{"formula": "non-crystalline In–Ga–Zn oxide with [In]:[Ga]:[Zn] = 1:3:2", "case": "Zn atom (bonded to 4 O at 1.97 to 2.04 Å), sample 6, generated by quenching, no defect introduced", "xc": "HSE06 on r2SCAN geometries", "remark": "such values missed their lab check; a learned potential made the glass", "⁶⁷Zn quadrupolar coupling constant C_Q [MHz]": 28.0}
{"formula": "[Ir(C2H8N2)(H2O)4]³⁺ complex in water", "case": "octahedral, singlet, ligand bound by 2 amine N; ligand, in any protonation state: ethylenediamine", "xc": "ωB97M-V/SMD//B3LYP-D4 with no outer waters", "q_IAO(Ir) [e]": 1.27, "intrinsic atomic orbital charge on the ethylenediamine ligand [e]": 0.78, "IAO group charge averaged over the water ligands [e]": 0.24, "most positive H atomic charge (IAO) [e]": 0.455}
{"formula": "monoclinic hafnia", "sg": "P21/c, #14", "case": "pair made of Sc incorporated on the Hf sublattice and In incorporated on the Hf sublattice, charge -1, spin 1/2, about C1 symmetry, nucleus: In with 7 O at 2.10 to 2.40 Å, part of the defect, 2.4 Å from the atom with the most spin", "xc": "DD-PBE0 on HSE06 geometries", "remark": "a lower, rearranged state exists; the isotropic part lacks core polarization", "indium-115 isotropic HFC constant [MHz]": -143, "¹¹⁵In dipolar hyperfine coupling T (A∥ = A_iso + 2T) [MHz]": 4.12}
{"formula": "substitutional Al on an Hf site near the amorphous HfO2/amorphous Al2O3 interface", "case": "at a depth of 5.5 Å in amorphous HfO2 from interface 2, 6-fold coordinated by O", "xc": "HISS", "remark": "one site in one model; a metastable level in HSE06; the same calculation in HSE06 missed its lab check", "ε(0/-1) − E_VBM, a-HfO2 [eV]": 1.21}
{"formula": "fluorinated wurtzite ZnO(10-10) slab, 11.9 F per nm²", "case": "Si atom (bonded to N and 3 C) of intact adsorbed SiMe3(NMe2), adsorbed at a surface density of 0.75 × 10¹⁴ per cm²", "xc": "PBEsol ΔSCF on r2SCAN+rVV10 geometries", "remark": "its lab check passed, but had no case like this; the surface is metastable, as it has a lower form; a bond of the surface opens", "Si 2p3/2 binding energy (referenced to the vacuum level of the adsorbate-free surface, calibrated to one measured line) [eV]": 107.17}
{"formula": "amorphous SiO2 bearing 4.1 OH groups per square nanometer", "case": "Br atom (in a molecule with no bond to the surface; bonded to Ti; one of 4 alike) of intact adsorbed TiBr4, adsorbed at a surface density of 0.69 × 10¹⁴ per cm²", "xc": "PBEsol ΔSCF on r2SCAN+rVV10 geometries", "remark": "its lab check passed, but had no case like this; one small patch, and a learned potential made the glass; the surface is metastable, as it has a lower form", "Br 3d5/2 binding energy (referenced to the vacuum level of the adsorbate-free surface, calibrated to one measured line) [eV]": 75.26}
{"formula": "a-InZnO (In:Zn = 1:1)", "case": "Zn atom (bonded to 4 O; 3.42 Å from the defect) at an O vacancy holding two H (charge 0; as two H on metals; the missing O was bonded to 3 In; nearest metals In at 1.9 Å, In at 2.3 Å, In at 2.4 Å, Zn at 3.2 Å and Zn at 3.3 Å)", "xc": "r2SCAN meta-GGA", "remark": "such values missed their lab check; a learned potential made the glass; includes a lasting rearrangement of the glass", "⁶⁷Zn quadrupolar coupling constant C_Q [MHz]": 13.5, "asymmetry parameter of the nuclear quadrupole interaction": 0.06}
{"formula": "non-crystalline In–Ga–Zn oxide with [In]:[Ga]:[Zn] = 3:1:1", "case": "O atom (bonded to 1 In and 2 Ga; 2.86 Å from the defect) at an O vacancy (charge +2; the missing O was bonded to 2 In, 1 Ga and 1 Zn; nearest metals Zn at 2.3 Å, In at 2.5 Å, In at 2.7 Å, Ga at 2.9 Å and In at 3.1 Å)", "xc": "r2SCAN meta-GGA", "remark": "not checked against measurements; a learned potential made the glass; without the cell's charged background, about 0.2 eV higher per unit of positive charge; with the core hole its sign may differ", "initial-state ΔBE(O 1s) vs. the O mean in the defect-free film [eV]": 0.22, "ΔEB(O 1s, initial state) with respect to the same site in the defect-free cell [eV]": 0.37}